First-principles data

* monoclinic LiNa4F5 in C2/m: GGA-PBE formation energy from the elements -2.73 eV per atom